## amorphous In-Ga-Zn-O (In:Ga:Zn = 1:3:6), Zn atom (neighbours O at 1.88, 1.88, 2.11 and 2.25 Å; nearest metal Ga at 2.99 Å; 2.56 Å from the defect) at an O vacancy (charge +2; the missing O was bonded to 1 Ga and 2 Zn; nearest metals Ga at 1.8 Å, Zn at 2.6 Å, Zn at 3.0 Å, Zn at 3.3 Å and Zn at 3.5 Å)
HSE06 ΔSCF on r2SCAN geometries results
remark: not checked against measurements; a learned potential made the glass; includes a lasting rearrangement of the glass; without the cell's charged background, about 0.2 eV higher per unit of positive charge
EB(Zn 2p) − ⟨EB(Zn 2p, defect-free film)⟩: 0.37 eV

## amorphous In-Zn oxide (In:Zn = 1:5), Zn atom (with a share of the trapped electrons; neighbours O at 2.00, 2.00 and 2.04 Å; nearest metal Zn at 2.56 Å; 1.87 Å from the defect) at an O vacancy (charge 0; the missing O was bonded to 4 Zn; nearest metals Zn at 1.7 Å, Zn at 1.9 Å, Zn at 2.1 Å, Zn at 2.8 Å and Zn at 2.9 Å)
r2SCAN ΔSCF results
remark: not checked against measurements; a learned potential made the glass; it may ionize in a larger cell
EB(Zn 2p) − ⟨EB(Zn 2p, defect-free film)⟩: -0.45 eV

## amorphous In-Ga-Zn-O (In:Ga:Zn = 1:3:2), nearest metal to an H on metal at interstitial H (charge -1)
r2SCAN ΔSCF results
remark: not checked against measurements; a learned potential made the glass; without the cell's charged background, about 0.2 eV higher per unit of positive charge; some sites aren't minima in HSE06; some sites include a lasting rearrangement of the glass; most sites probably have a lower form
Zn 2p XPS binding-energy shift from the element's average in the defect-free film (mean over 10 Zn-occupied sites): -0.08 eV
lowest Zn 2p binding energy shift among 10 Zn sites with respect to the Zn average in the defect-free film: -0.42 eV
Zn 2p core-level binding energy shift relative to the Zn average in the defect-free film (maximum over 10 sites where the atom is Zn): 0.27 eV

## amorphous Al2O3/amorphous InGa3Zn2O8 heterostructure, Zn atom (bonded to 4 O at 1.90 to 2.08 Å; 3.9 Å into the amorphous InGa3Zn2O8 from the interface) in a stack
HSE06 ΔSCF results
remark: atoms' shifts narrowly missed their lab check; one small model of the interface
Zn 2p chemical shift from the average binding energy in the bulk-like region of the amorphous InGa3Zn2O8: 0.45 eV

## amorphous In-Ga-Zn-O (In:Ga:Zn = 3:1:2), Zn atom (neighbours O at 1.94, 1.98, 1.99 and 2.14 Å; nearest metal Zn at 2.78 Å; 3.58 Å from the defect) at an O vacancy (charge +2; the missing O was bonded to 1 In, 1 Ga and 2 Zn; nearest metals Ga at 1.9 Å, In at 2.4 Å, Zn at 2.4 Å, Zn at 2.9 Å and Zn at 3.0 Å)
LAK ΔSCF on r2SCAN geometries results
remark: not checked against measurements; a learned potential made the glass; includes a lasting rearrangement of the glass; without the cell's charged background, about 0.2 eV higher per unit of positive charge
EB(Zn 2p) − ⟨EB(Zn 2p, defect-free film)⟩: 0.49 eV

## amorphous In-Ga-Zn-O (In:Ga:Zn = 2:1:1), Zn atom (with a share of the trapped electrons; neighbours O at 1.93, 1.95 and 2.13 Å; nearest metal In at 2.64 Å; 1.68 Å from the defect) at an O vacancy (charge 0; the missing O was bonded to 3 In and 1 Zn; nearest metals Zn at 1.7 Å, In at 2.1 Å, In at 2.1 Å, In at 2.6 Å and In at 3.5 Å)
LAK ΔSCF on r2SCAN geometries results
remark: not checked against measurements; a learned potential made the glass
EB(Zn 2p) − ⟨EB(Zn 2p, defect-free film)⟩: -0.05 eV

## amorphous InGaZnO4, Zn atom (with a share of the trapped electrons; neighbours O at 1.97, 2.01 and 2.14 Å; nearest metal Ga at 2.49 Å; 1.62 Å from the defect) at an O vacancy holding one H (charge -1; as H on metal; the missing O was bonded to 2 Ga and 1 Zn; nearest metals Ga at 1.6 Å, Zn at 1.6 Å, Ga at 1.9 Å, Zn at 3.6 Å and Ga at 3.8 Å)
LAK ΔSCF on r2SCAN geometries results
remark: not checked against measurements; a learned potential made the glass; metals trap two of the electrons, and in HSE06 such forms are almost never as stable as charge +1; includes a lasting rearrangement of the glass; without the cell's charged background, about 0.2 eV higher per unit of positive charge
EB(Zn 2p) − ⟨EB(Zn 2p, defect-free film)⟩: 0.00 eV

## amorphous indium zinc oxide with an atomic In:Zn ratio of 5:1, Zn atom (neighbours O at 1.87, 1.93, 1.99 and 2.00 Å; nearest metal Zn at 2.92 Å; 2.75 Å from the defect) at interstitial H (charge +1; as a hydroxyl; nearest metals Zn at 2.2 Å, In at 2.5 Å, In at 2.5 Å, Zn at 2.7 Å and In at 2.8 Å)
r2SCAN ΔSCF results
remark: not checked against measurements; a learned potential made the glass; without the cell's charged background, about 0.2 eV higher per unit of positive charge
EB(Zn 2p) − ⟨EB(Zn 2p, defect-free film)⟩: -0.33 eV

## amorphous In-Ga-Zn-O (In:Ga:Zn = 4:2:3), Zn atom (neighbours O at 1.92, 1.94 and 1.96 Å; H at 1.70 Å; nearest metal Ga at 2.95 Å; 1.7 Å from the defect) at an O vacancy holding one H (charge -1; as H on metal; the missing O was bonded to 2 In and 1 Zn; nearest metals In at 1.7 Å, In at 2.1 Å, Zn at 2.1 Å, In at 3.4 Å and In at 3.5 Å)
r2SCAN ΔSCF results
remark: not checked against measurements; a learned potential made the glass; metals trap two of the electrons, and in HSE06 such forms are almost never as stable as charge +1; without the cell's charged background, about 0.2 eV higher per unit of positive charge
EB(Zn 2p) − ⟨EB(Zn 2p, defect-free film)⟩: -0.25 eV

## amorphous In-Ga-Zn oxide (In:Ga:Zn = 1:1:4), Zn atom (neighbours O at 1.92, 1.96 and 1.98 Å; H at 1.74 Å; nearest metal Zn at 2.80 Å; 1.74 Å from the defect) at an O vacancy holding one H (charge +1; as H on metal; the missing O was bonded to 4 Zn; nearest metals Zn at 2.0 Å, Zn at 2.0 Å, Zn at 2.0 Å, Zn at 3.0 Å and Zn at 3.4 Å)
r2SCAN ΔSCF results
remark: not checked against measurements; a learned potential made the glass; without the cell's charged background, about 0.2 eV higher per unit of positive charge
EB(Zn 2p) − ⟨EB(Zn 2p, defect-free film)⟩: 0.32 eV

## amorphous In-Ga-Zn-O (In:Ga:Zn = 1:1:2), Zn atom (neighbours O at 1.97, 2.03 and 2.11 Å; H at 1.64 Å; nearest metal Zn at 2.77 Å; 1.64 Å from the defect) at interstitial H (charge -1; as H on metal; nearest metals Zn at 1.6 Å, Zn at 1.9 Å, Zn at 2.6 Å, Ga at 2.8 Å and Zn at 3.2 Å)
HSE06 ΔSCF on r2SCAN geometries results
remark: not checked against measurements; a learned potential made the glass; usually not the lowest form at this charge; without the cell's charged background, about 0.2 eV higher per unit of positive charge
EB(Zn 2p) − ⟨EB(Zn 2p, defect-free film)⟩: 0.73 eV

## amorphous In-Ga-Zn-O (In:Ga:Zn = 2:1:2), Zn atom (with a share of the trapped electrons; neighbours O at 1.98 and 2.07 Å; nearest metal Zn at 2.41 Å; 2.55 Å from the defect) at an O vacancy holding one H (charge -1; as H on metal; the missing O was bonded to 2 In and 2 Zn; nearest metals In at 2.2 Å, In at 2.2 Å, Zn at 2.5 Å, Zn at 2.9 Å and Zn at 3.0 Å)
r2SCAN ΔSCF results
remark: not checked against measurements; a learned potential made the glass; it may ionize in a larger cell; metals trap two of the electrons, and in HSE06 such forms are almost never as stable as charge +1; includes a lasting rearrangement of the glass; without the cell's charged background, about 0.2 eV higher per unit of positive charge
EB(Zn 2p) − ⟨EB(Zn 2p, defect-free film)⟩: 0.23 eV

## amorphous indium zinc oxide with an atomic In:Zn ratio of 1:2, Zn atom (neighbours O at 1.92, 1.96 and 2.06 Å; H at 1.63 Å; nearest metal Zn at 2.91 Å; 1.63 Å from the defect) at interstitial H (charge -1; as H on metal; nearest metals Zn at 1.6 Å, Zn at 1.8 Å, Zn at 2.3 Å, Zn at 3.1 Å and In at 3.3 Å)
LAK ΔSCF on r2SCAN geometries results
remark: not checked against measurements; a learned potential made the glass; usually not the lowest form at this charge; includes a lasting rearrangement of the glass; without the cell's charged background, about 0.2 eV higher per unit of positive charge
EB(Zn 2p) − ⟨EB(Zn 2p, defect-free film)⟩: -0.11 eV

## amorphous In-Ga-Zn-O (In:Ga:Zn = 5:1:6), nearest metal to an H on metal at an O vacancy holding one H (charge -1; with two electrons trapped on metals)
r2SCAN ΔSCF results
remark: not checked against measurements; a learned potential made the glass; without the cell's charged background, about 0.2 eV higher per unit of positive charge; most sites may ionize in a larger cell; some sites include a lasting rearrangement of the glass; most sites are probably less stable than at charge +1
Zn 2p XPS binding-energy shift from the element's average in the defect-free film (mean over 4 Zn-occupied sites): 0.13 eV
lowest Zn 2p binding energy shift among 4 Zn sites with respect to the Zn average in the defect-free film: -0.06 eV
Zn 2p core-level binding energy shift relative to the Zn average in the defect-free film (maximum over 4 sites where the atom is Zn): 0.35 eV

## amorphous indium zinc oxide with an atomic In:Zn ratio of 2:1, Zn atom (neighbours O at 1.89, 1.97, 1.99 and 2.12 Å; nearest metal In at 3.10 Å), quenched structure 2, no defects
HSE06 ΔSCF on r2SCAN geometries results
remark: not checked against measurements; a learned potential made the glass
EB(Zn 2p) − ⟨EB(Zn 2p, defect-free film)⟩: -0.27 eV

## amorphous In-Ga-Zn-O (In:Ga:Zn = 2:1:3), nearest metal to an H on metal at interstitial H (charge -1)
HSE06 ΔSCF on r2SCAN geometries results
remark: not checked against measurements; a learned potential made the glass; without the cell's charged background, about 0.2 eV higher per unit of positive charge; some sites aren't minima in HSE06; most sites probably have a lower form
Zn 2p XPS binding-energy shift from the element's average in the defect-free film (mean over 4 Zn-occupied sites): 0.13 eV
lowest Zn 2p binding energy shift among 4 Zn sites with respect to the Zn average in the defect-free film: -0.39 eV
Zn 2p core-level binding energy shift relative to the Zn average in the defect-free film (maximum over 4 sites where the atom is Zn): 0.64 eV

## wurtzite ZnO, Zr substituting for Zn, charge +2, atom: Zn with 4 O at 1.93 to 2.08 Å, 3.3 Å from the defect
PBEsol ΔSCF on r2SCAN geometries results
remark: such values missed their lab check, which had only other elements
Zn 2p binding energy shift with respect to the pristine bulk: 0.99 eV

## amorphous In-Ga-Zn oxide (In:Ga:Zn = 5:1:3), Zn atom (neighbours O at 1.87, 2.02 and 2.31 Å; H at 1.60 Å; nearest metal Zn at 2.88 Å; 1.6 Å from the defect) at an O vacancy holding one H (charge +1; as H on metal; the missing O was bonded to 3 In and 1 Zn; nearest metals Zn at 1.8 Å, In at 2.2 Å, In at 2.3 Å, In at 2.5 Å and In at 3.6 Å)
LAK ΔSCF on r2SCAN geometries results
remark: not checked against measurements; a learned potential made the glass; without the cell's charged background, about 0.2 eV higher per unit of positive charge
EB(Zn 2p) − ⟨EB(Zn 2p, defect-free film)⟩: 0.88 eV

## amorphous HfO2/amorphous In3GaZn2O8 heterostructure, Zn atom (bonded to 3 O at 1.98 to 2.13 Å and 1 Ga at 2.48 Å; 3.0 Å from the defect's centre; 1.3 Å into the amorphous In3GaZn2O8 from the interface) at an O vacancy with added H (charge +1; 0.4 Å into the amorphous HfO2 from the interface) in a stack
PBEsol ΔSCF on HSE06 geometries results
remark: atoms' shifts narrowly missed their lab check; one small model of the interface; atoms move off their sites; the passivant doesn't stay bonded at the defect
change in the same atom's Zn 2p binding energy on introducing the defect: 0.38 eV
ΔEB^initial(Zn 2p) vs. the same atom without the defect: 0.83 eV
final-state component of the Zn 2p CLS vs. the same atom in the defect-free cell: -0.45 eV

## amorphous gallium zinc oxide with an atomic Ga:Zn ratio of 1:1, Zn atom (neighbours O at 1.97, 1.98 and 2.06 Å; H at 1.65 Å; nearest metal Ga at 2.93 Å; 1.65 Å from the defect) at interstitial H (charge -1; as H on metal; nearest metals Zn at 1.7 Å, Zn at 1.9 Å, Ga at 2.4 Å, Ga at 3.2 Å and Zn at 3.3 Å)
HSE06 ΔSCF on r2SCAN geometries results
remark: not checked against measurements; a learned potential made the glass; usually not the lowest form at this charge; without the cell's charged background, about 0.2 eV higher per unit of positive charge
EB(Zn 2p) − ⟨EB(Zn 2p, defect-free film)⟩: 0.06 eV

## amorphous In-Zn oxide (In:Zn = 1:1), Zn atom (neighbours O at 1.86, 2.00, 2.02 and 2.05 Å; nearest metal Zn at 3.01 Å), defect-free, quenched sample 1
HSE06 ΔSCF on r2SCAN geometries results
remark: not checked against measurements; a learned potential made the glass
EB(Zn 2p) − ⟨EB(Zn 2p, defect-free film)⟩: -0.32 eV

## amorphous In-Ga-Zn-O (In:Ga:Zn = 1:2:1), Zn atom (neighbours O at 1.91, 1.94, 1.96 and 2.15 Å; nearest metal Ga at 2.90 Å; 3.14 Å from the defect) at an O vacancy (charge +2; the missing O was bonded to 3 Ga; nearest metals Ga at 2.0 Å, Ga at 2.1 Å, Ga at 2.2 Å, Zn at 2.7 Å and Zn at 3.1 Å)
r2SCAN ΔSCF results
remark: not checked against measurements; a learned potential made the glass; without the cell's charged background, about 0.2 eV higher per unit of positive charge
EB(Zn 2p) − ⟨EB(Zn 2p, defect-free film)⟩: -0.25 eV

## amorphous In-Ga-Zn-O (In:Ga:Zn = 2:2:1), Zn atom (neighbours O at 1.99, 1.99, 2.07, 2.16 and 2.43 Å; nearest metal Ga at 2.75 Å), quenched structure 6, no defects
LAK ΔSCF on r2SCAN geometries results
remark: not checked against measurements; a learned potential made the glass
EB(Zn 2p) − ⟨EB(Zn 2p, defect-free film)⟩: 0.16 eV

## amorphous HfO2/amorphous InGaZnO4 heterostructure, Zn atom (bonded to 5 O at 1.96 to 2.17 Å; 4.5 Å into the amorphous InGaZnO4 from the interface) in a stack
HSE06 ΔSCF results
remark: atoms' shifts narrowly missed their lab check; one small model of the interface
Zn 2p chemical shift from the average binding energy in the bulk-like region of the amorphous InGaZnO4: -0.48 eV

## amorphous indium zinc oxide with an atomic In:Zn ratio of 1:3, Zn atom (neighbours O at 1.94, 1.96 and 2.03 Å; H at 1.64 Å; nearest metal Zn at 2.79 Å; 1.64 Å from the defect) at an O vacancy holding two H (charge 0; as two H on metals; the missing O was bonded to 2 In and 2 Zn; nearest metals Zn at 1.9 Å, Zn at 2.3 Å, In at 2.4 Å, In at 2.6 Å and Zn at 2.7 Å)
LAK ΔSCF on r2SCAN geometries results
remark: not checked against measurements; a learned potential made the glass; includes a lasting rearrangement of the glass
EB(Zn 2p) − ⟨EB(Zn 2p, defect-free film)⟩: 0.12 eV

## amorphous SiO2/amorphous InGaZnO4 heterostructure, Zn atom (bonded to 4 O at 1.90 to 2.05 Å; 2.4 Å from the defect's centre; 3.8 Å into the amorphous InGaZnO4 from the interface) at interstitial H (charge +1; 6.0 Å into the amorphous InGaZnO4 from the interface) in a stack
r2SCAN ΔSCF on HSE06 geometries results
remark: atoms' shifts narrowly missed their lab check; one small model of the interface
change in the same atom's Zn 2p binding energy on introducing the defect: 0.58 eV

## amorphous Al2O3/amorphous In3GaZn2O8 heterostructure, Zn atom (bonded to 2 O at 1.92 to 2.04 Å and 1 In at 2.60 Å; 1.5 Å from the defect's centre; 2.5 Å into the amorphous In3GaZn2O8 from the interface) at an O vacancy (charge 0; 2.8 Å into the amorphous In3GaZn2O8 from the interface) in a stack
r2SCAN ΔSCF on HSE06 geometries results
remark: atoms' shifts narrowly missed their lab check; one small model of the interface; includes a wider rearrangement of the stack
change in the same atom's Zn 2p binding energy on introducing the defect: 0.00 eV